Sr₃Zn₂Sn₄ [C2/m], (110) facet, 8.7-Å-thick slab by r2SCAN+D3(BJ)-ATM => electronic DOS in a window of about ±0.2 eV centered on the Fermi energy 0.451 states/eV per atom
Zr₆In₂N [Fm-3m], (111) facet, 20.6-Å-thick slab by optPBE-vdW => electronic DOS in a window of about ±0.2 eV centered on the Fermi energy 1.275 states/eV per atom
Pt₃Si [Pnma], (100) facet, 11.0-Å-thick slab by PBEsol => electronic DOS in a window of about ±0.2 eV centered on the Fermi energy 0.428 states/eV per atom
elemental bismuth (Bi) [P6₃/mmc], (10-11) facet, 7.7-Å-thick slab by r2SCAN (remark: doubtful) => electronic DOS in a window of about ±0.2 eV centered on the Fermi energy 0.702 states/eV per atom
ZrAuCu, (100) film, about 8 Å thick by r2SCAN => electronic DOS in a window of about ±0.2 eV centered on the Fermi energy 0.679 states/eV per atom
VAu₃ [P4/nmm], (101) facet, 9.1-Å-thick slab by LDA => electronic DOS in a window of about ±0.2 eV centered on the Fermi energy 0.648 states/eV per atom
Pt₇Ag₄ [C2/m], (001) facet, 13.4-Å-thick slab by HSE06 => electronic DOS in a window of about ±0.2 eV centered on the Fermi energy 0.581 states/eV per atom
Sn₂Se₃Te [Pm], sheet, 2L by rev-vdW-DF2 => electronic DOS in a window of about ±0.2 eV centered on the Fermi energy 0.142 states/eV per atom
Ti4VN4 [I4/m], (001) surface, 6.3 Å film by LDA => electronic DOS in a window of about ±0.2 eV centered on the Fermi energy 0.677 states/eV per atom, largest single-site spin moment (m_max) 0.009 Bohr magnetons
ScTiP [P4/nmm], (101) facet, 13.1-Å-thick slab by rev-vdW-DF2 => electronic DOS in a window of about ±0.2 eV centered on the Fermi energy 1.152 states/eV per atom
Zr₈Cu [I4/mmm], (100) facet, 4.7-Å-thick slab by r2SCAN => electronic DOS in a window of about ±0.2 eV centered on the Fermi energy 1.518 states/eV per atom
Pb₂CdSe₂Te [Immm] by PBEsol => electronic DOS in a window of about ±0.2 eV centered on the Fermi energy 0.071 states/eV per atom, shear modulus (VRH average) 22.00 GPa, polycrystalline Young's modulus (Hill) 58.15 GPa, ν_VRH 0.321, isotropic aggregate VP 3.217 km/s, vt (polycrystal) 1.650 km/s
ZrCoBC [P4/nmm] by vdW-DF3-opt1 => electronic DOS in a window of about ±0.2 eV centered on the Fermi energy 0.306 states/eV per atom
TiW2AgAl5 [Fmm2], (010) surface, 6.7 Å film by WC => electronic DOS in a window of about ±0.2 eV centered on the Fermi energy 0.834 states/eV per atom
Mg₄PdAu₂, (0001) film, thickness ≈ 15 Å, indices referred to the ordered cell, Cd substituted for the outermost Mg by PBEsol => electronic DOS in a window of about ±0.2 eV centered on the Fermi energy 0.329 states/eV per atom
MgMnP [P4/nmm], (100) facet, 3.7-Å-thick slab by HSEsol => electronic DOS in a window of about ±0.2 eV centered on the Fermi energy 0.125 states/eV per atom, spin polarization ratio near the Fermi energy 82.16 %, largest single-site spin moment (m_max) 4.158 Bohr magnetons
Ge3C [Imm2], (100) surface, 9.3 Å film by r2SCAN => electronic DOS in a window of about ±0.2 eV centered on the Fermi energy 0.345 states/eV per atom
MgRhCuSn [F-43m], (110) facet, 11.1-Å-thick slab by BEEF-vdW => electronic DOS in a window of about ±0.2 eV centered on the Fermi energy 0.440 states/eV per atom
Co₃In₂O₈ [C2/m], (110) facet, 14.8-Å-thick slab by r2SCAN => electronic DOS in a window of about ±0.2 eV centered on the Fermi energy 0.305 states/eV per atom, spin polarization ratio near the Fermi energy -92.79 %, largest single-site spin moment (m_max) 1.881 Bohr magnetons
Y₂ScGa₆ [P6/mmm], (10-10) facet, 6.3-Å-thick slab by HSE06 => electronic DOS in a window of about ±0.2 eV centered on the Fermi energy 0.550 states/eV per atom
V₈Ir [I4/mmm] by PBEsol => electronic DOS in a window of about ±0.2 eV centered on the Fermi energy 1.084 states/eV per atom, shear modulus (VRH average) 64.21 GPa, polycrystalline Young's modulus (Hill) 175.8 GPa, C11 343.5 GPa, C12 155.7 GPa, C13 171.4 GPa
Sr₂CaAu [Pnma], (010) facet, 20.6-Å-thick slab by HSE12s => electronic DOS in a window of about ±0.2 eV centered on the Fermi energy 0.794 states/eV per atom
Hf₆GaP₂ [P-62m], (10-10) facet, 12.3-Å-thick slab by optB88-vdW => electronic DOS in a window of about ±0.2 eV centered on the Fermi energy 0.821 states/eV per atom
Nb₂Au [P4/nmm], (100) facet, 10.1-Å-thick slab by HISS+SOC => electronic DOS in a window of about ±0.2 eV centered on the Fermi energy 0.593 states/eV per atom
RuCuGa₂ [P4/mmm], (110) facet, 6.6-Å-thick slab by TM => electronic DOS in a window of about ±0.2 eV centered on the Fermi energy 0.425 states/eV per atom
HfAu₅ [C2/m] by r2SCAN => electronic DOS in a window of about ±0.2 eV centered on the Fermi energy 0.407 states/eV per atom
Hf₂Zr₂CN [Cmmm] by PBEsol => electronic DOS in a window of about ±0.2 eV centered on the Fermi energy 0.558 states/eV per atom, shear modulus (VRH average) 102.2 GPa, polycrystalline Young's modulus (Hill) 259.2 GPa, ν_VRH 0.269, isotropic aggregate VP 5.718 km/s, vt (polycrystal) 3.216 km/s
RuIr₄Co₃ [P4/mmm] by r2SCAN+rVV10 => electronic DOS in a window of about ±0.2 eV centered on the Fermi energy 1.058 states/eV per atom, spin polarization ratio near the Fermi energy -19.41 %, largest single-site spin moment (m_max) 2.063 Bohr magnetons
Au₂AgZn [P4/mmm], (110) facet, 8.3-Å-thick slab by HSE12s (remark: doubtful) => electronic DOS in a window of about ±0.2 eV centered on the Fermi energy 0.260 states/eV per atom
YIrGa [Pnma], (001) facet, 7.7-Å-thick slab by LDA => electronic DOS in a window of about ±0.2 eV centered on the Fermi energy 0.831 states/eV per atom
MgTi₂Pt₂ [P4/mbm], (100) facet, 7.5-Å-thick slab by r2SCAN => electronic DOS in a window of about ±0.2 eV centered on the Fermi energy 0.991 states/eV per atom
AuSn [Pnma], (001) facet, 11.1-Å-thick slab by PBEsol (remark: doubtful) => electronic DOS in a window of about ±0.2 eV centered on the Fermi energy 0.509 states/eV per atom